PBEsol + Boltzmann transport predicts that clean, atomically flat fcc Al(111) (slab cell with in-plane area A = 111 Å^2) (remark: the same calculation in r2SCAN missed its lab check) has a complement of the specularity parameter, 1 - p (0 for specular scattering) of 0.490, a thickness-normalized surface resistivity contribution, Δρ·t per surface, thick film of 4.37 μΩ cm nm, a diffuse scattering fraction 1 - p before relaxation (0 for specular scattering) of 0.487 and a dρ/d(1/t) per surface in the thick-film limit for specularity parameter p = 0 of 8.93 μΩ cm nm.
PBE0-D3(BJ)//ωB97X-D3(BJ) gives the gas-phase dissociative ionization e⁻ + W(OMe)4 → W(OMe)3 + OCH3⁺ (rearranged) + 2 e⁻ (remark: not checked against measurements) a thermodynamic energy threshold E_thr at 0 K of 11.35 eV.
DFT (r2SCAN) gives Heᵢ migration in cubic Cu (space group Fm3̄m, no. 225) (path: the lowest for long-range travel) (remark: the same calculation in PBEsol missed its lab check) a migration volume (positive if pressure raises the barrier) of -0.3 Å³, a dE_m/dε for in-plane biaxial strain, (111) plane (ε > 0 in tension, min. over orientations) of -25 meV/%, a strain derivative of the migration barrier for biaxial strain in the (111) plane (tensile positive), maximum over orientations of 13 meV/% and a strain sensitivity of the diffusion (migration) barrier, ∂Em/∂ε, uniaxial stress along [100], tension positive of 0 meV/%.
PBEsol on HSE06 geometries gives the point defect V_Si in low quartz (SiO₂) (charge -1, spin 1/2, about C1 symmetry, nucleus: Si with 4 O at 1.61 to 1.64 Å, 3.68 Å from the atom with the most spin) (remark: this charge is never the stable one; the isotropic part lacks core polarization) a ²⁹Si isotropic hyperfine coupling constant of 0.09 MHz and a ²⁹Si anisotropic hyperfine parameter b (with A∥ = a + 2b) of 0.56 MHz.
r2SCAN+rVV10 predicts that an F atom (bonded to 3 Mo of the surface) of reacted CF2 (split into CF (on Mo) and F (on Mo)) on clean Mo(110) surface (areal coverage of 0.89 per square nanometer) (remark: other products may be lower) has a minimum adsorbate–substrate bond length d(F–Mo) of 2.14 Å, a longest F–Mo(surf) bond length of 2.29 Å and a height above the topmost non-hydrogen atom of the adsorbate-free surface of 1.5 Å.
transition-state theory on optB88-vdW//r2SCAN+rVV10 gives the reaction N-H* + Mo(C6H6)2 → N-Mo(C6H6)(C6H6·H)* on OH- and NH-terminated β-Si₃N₄(0001) (6.0 OH/nm², 6.0 NH/nm²) (1.50 nm² surface unit cell, gas-phase pressure of 10 Pa) (remark: r2SCAN+rVV10 missed its lab check on sticking probabilities; a higher saddle may lie on the way; a lower path may exist; a structure isn't fully relaxed; from a constrained structure, not a true saddle; its electronic state is in doubt; the path runs on past a lower product; the path was followed in a higher electronic state; the product can fall back, so it assumes a further step that takes 1 s; the saddle may be that of another motion; the slab has a lower form; with estimated vibrations) a lg(r_net / s⁻¹) per site, competing pathways excluded, T = 150 °C of -34.1, a lg(r_net / s⁻¹) per site, competing pathways excluded, T = 250 °C of -30.2, a lg(r_net / s⁻¹) per site, competing pathways excluded, T = 350 °C of -27.6 and a lg(r_net / s⁻¹) per site, competing pathways excluded, T = 450 °C of -25.6.
HSE06 on r2SCAN+rVV10 geometries predicts that a free-standing (010) film of 6 cation layers cut from monoclinic (P21/c) ZrO2 (with 1 × (O added as a peroxide) on each face per 27 Å² cell) (remark: not checked against measurements; the k-mesh can miss a band edge) has a bulk-referenced electron affinity (average of the two surfaces) of 3.63 eV.
r2SCAN on r2SCAN+rVV10 geometries gives a C atom (bonded to H, N and C, and to Al and Ru of the surface) of intact adsorbed pyridine on clean (110) surface of RuAl (areal coverage of 1.00 per square nanometer) a ground-state q_Bader(C) of 0.14 e, a Bader charge of C with the core hole (hole charge included) of -0.85 e and an extra electrons in the adsorbate's Bader volumes with the core hole relative to the ground state (overestimate of charge transfer) of 0.90.
LAK with a full core hole on r2SCAN geometries predicts that an O atom (of a hydroxyl; neighbours Ga at 1.89 Å (which has 5 O), In at 2.08 Å (5 O); H at 1.013 Å; 1.01 Å from the defect) at interstitial H (charge +1; as a hydroxyl; nearest metals Ga at 2.5 Å, In at 2.6 Å, In at 2.7 Å, In at 2.9 Å and Ga at 2.9 Å) in InGaZnO₄ with an amorphous structure (remark: such values missed their lab check; a learned potential made the glass; includes a lasting rearrangement of the glass) has an E_onset(with defect) − E_onset(without defect) for the same atom's O K-edge absorption of 1.57 eV and an O K-edge XAS centroid shift vs. the same atom in the defect-free structure of 1.26 eV.
hybrid DFT (HSE06) gives the point defect Sb_Zn in wurtzite ZnO (charge +2, spin 1/2, about C3v symmetry, nucleus: O with 1 Sb at 1.99 Å and 3 Zn at 2.09 Å, 1.99 Å from the atom with the most spin) (remark: this charge is never the stable one) a Np↑ − Np↓ in the atom's PAW sphere of 0.094 electrons.
harmonic transition-state theory on rev-vdW-DF2 gives Rh(CH₃C(CH₂)CH₃)(CO)₂* → Rh(CO)₂* + CH₃C(CH₂)CH₃* on the Al/Rh-terminated RhAl(110) surface (remark: this method missed its lab check on barriers) a log10 kf(200 °C) in s⁻¹ of 7.6, a log10 kf(300 °C) in s⁻¹ of 8.8, a log10 kf(400 °C) in s⁻¹ of 9.6 and a log10(k_rev/s⁻¹) at 300 °C, per site at unit coverages of 9.7.
RPBE on rescaled rev-vdW-DF2 geometries gives Co/Si-terminated CoSi(100) with one Si atom 3.0 Å below the surface replaced by Ga (remark: the same calculation in rev-vdW-DF2 missed its lab check on pure metals) a segregation energy ΔE_seg referenced to a like site 4.4 Å beneath the surface (negative values favour this site) of 0.00 eV.
hybrid DFT (HSE06) gives the point defect Fᵢ in rutile TiO₂ (space group P4₂/mnm, no. 136) (atoms exchanged with reservoirs of the pure elements) (remark: a lower state may be missing; the guest may have taken a host atom's site; not checked against measurements) an E_form (EF at midgap) of 0.12 eV, a defect charge state q (EF at midgap) of 1 e and an E_form at the VBM (q = +1) of -1.59 eV.
ωB97M-V/C-PCM//B3LYP-D4 gives the aqueous-phase reaction of HCl with GeH(GeH₃)₂–OH (germanium cluster model) that breaks the Ge–O bond (3 extra explicit H2O, [preassociated etchant] = 1 M, associative mechanism) (remark: this method missed its lab check; no saddle was found, so a constrained structure stands in for it) a Gibbs free energy change ΔG on going from the separated reactants to the second TS (Ge–O scission) at 25 °C of -4.7 kJ mol⁻¹.
DFT (r2SCAN) gives an O atom (neighbours Zn at 2.00 Å (which has 4 O), In at 2.12 Å (4 O), In at 2.16 Å (5 O), In at 2.32 Å (5 O); 3.01 Å from the defect) at an O vacancy (charge +1; the missing O was bonded to 3 In and 1 Zn; nearest metals In at 2.2 Å, In at 2.3 Å, Zn at 2.6 Å, In at 2.6 Å and Ga at 3.3 Å) in amorphous In-Ga-Zn oxide (In:Ga:Zn = 4:1:1) (remark: a learned potential made the glass; it may ionize in a larger cell; this form is never the stable one in HSE06) an atomic s spin population ρs in the PAW sphere of 0.011 electrons and a np↑ − np↓ within the atomic PAW sphere of 0.046 electrons.
r2SCAN-D4//ωB97X-D3(BJ) predicts that gaseous GeMe3(OCH2CF3) (name: trimethyl(2,2,2-trifluoroethoxy)germane) (remark: not checked against measurements) has a vertical ionisation energy (VIE) of 9.26 eV and an adiabatic IE of 8.92 eV.
RPBE//rev-vdW-DF2 predicts that AlH3F adsorbed on Al-terminated Al3Ta(110) (remark: the same calculation in rev-vdW-DF2 missed its lab check; some starts fell apart, so it may be short-lived) has a reaction energy of formation from solid aluminum, gaseous HF and gaseous H₂ of -1.89 eV.
optB88-vdW on rev-vdW-DF2 geometries predicts that an ordered monolayer of the phosphonic acid C12H27O3P (R-PO(OH)2 → RPO3H* + H*, R = dodecyl, H* on a surface anion) on bare m-HfO₂(001) surface (coverage 2.53 molecules nm⁻², 2 per surface cell) (remark: not checked against measurements; protons moved, so the layer isn't quite the equation's product; includes a rearrangement of the surface) has an energy of reaction per attached molecule starting from the unfunctionalised substrate and the gas (negative if downhill) of -5.04 eV.
harmonic transition-state theory on optB88-vdW//rev-vdW-DF2 predicts that the reaction W((CH3)3CN)2(N(CH3)2)* → W((CH3)3CN)2* + N(CH3)2* on Si-terminated tetragonal WSi2(112) (remark: the same calculation in rev-vdW-DF2 missed its lab check on barriers; the barrier may be too low, as DFT didn't follow the whole path) has a log10 kf(200 °C) in s⁻¹ of 10.8, a log10 kf(300 °C) in s⁻¹ of 11.3, a log10 kf(400 °C) in s⁻¹ of 11.7 and a log10(k_rev/s⁻¹) at 300 °C, per site at unit coverages of 3.2.
PBEsol on HSE06 geometries predicts that interstitial H (charge +1; 6.6 Å into the Si0.75Ge0.25 from the Si0.75Ge0.25/SiO2 interface at the channel's lower face; nearest its centre are H at 0.0 Å, Si at 1.6 Å and Si at 1.6 Å) in a stack of Si₀.₇₅Ge₀.₂₅(001) channel strained to Si with HfO₂/SiO₂ as gate dielectric (remark: atoms' shifts narrowly missed their lab check; one small model of the interface; the alloy is an ordered stand-in) has a defect-induced initial-state Ge 2p core-level shift for one atom 3.7 Å from the defect center of 0.24 eV, a defect-induced initial-state Si 2p core-level shift for one atom 3.7 Å from the defect center of 0.25 eV, a mean initial-state Si 2p core-level shift (CLS) in binding energy due to the defect for 2 atoms at 3.9 Å from its centre of 0.24 eV, a defect-induced initial-state Si 2p core-level shift for one atom 4.0 Å from the defect center of 0.24 eV, a defect-induced initial-state Ge 2p core-level shift for one atom 4.0 Å from the defect center of 0.25 eV and a defect-induced initial-state Ge 2p core-level shift for one atom 4.2 Å from the defect center of 0.22 eV.
DFT (r2SCAN) predicts that a Zn atom (bonded to 4 O; to 5 O without the defect; 2.19 Å from the defect) at an O vacancy (charge +2; the missing O was bonded to 1 In, 1 Ga and 2 Zn; nearest metals Zn at 2.1 Å, Zn at 2.2 Å, In at 2.4 Å, Ga at 2.5 Å and In at 3.0 Å) in amorphous InGaZnO_x (In/Ga/Zn molar ratio 2/1/3) (remark: such values missed their lab check; a learned potential made the glass) has a ⁶⁷Zn C_Q of -10.5 MHz and an asymmetry parameter η of the electric field gradient tensor of 0.83.
DFT (r2SCAN) gives a Zn atom (bonded to 4 O; 2.45 Å from the defect) at interstitial H (charge +1; as a hydroxyl; nearest metals Zn at 2.4 Å, Zn at 2.4 Å, In at 2.6 Å, Zn at 2.8 Å and Zn at 2.9 Å) in amorphous In-Ga-Zn oxide (In:Ga:Zn = 3:1:1) (remark: not checked against measurements; a learned potential made the glass; without the cell's charged background, about 0.2 eV higher per unit of positive charge; with the core hole its sign may differ) a Zn 1s binding energy shift without final-state effects, relative to the Zn average in the defect-free film of 0.36 eV and an initial-state zinc 1s core-electron binding energy minus that of the same atom without the defect of 0.22 eV.
scalar-relativistic LDA gives an isolated pair of neutral Mg and Ga atoms (lowest electronic state found, relative to the separate atoms) (remark: not checked against measurements) an interatomic potential at 0.5 Å of 736.0 eV, an interatomic potential at 0.6 Å of 430.3 eV, an interatomic potential at 0.7 Å of 260.2 eV, an interatomic potential at 0.8 Å of 154.8 eV, an interatomic potential at 0.9 Å of 93.78 eV and an interatomic potential at 1 Å of 58.94 eV.
r2SCAN with semicore states predicts that an O atom (bonded to 2 In and 1 Ga at 1.93 to 2.22 Å) in amorphous InGaZnO_x (In/Ga/Zn molar ratio 5/1/3) (pristine, quenched model 3) (remark: such values missed their lab check; a learned potential made the glass) has a ¹⁷O quadrupole coupling constant (C_Q) of -3.36 MHz.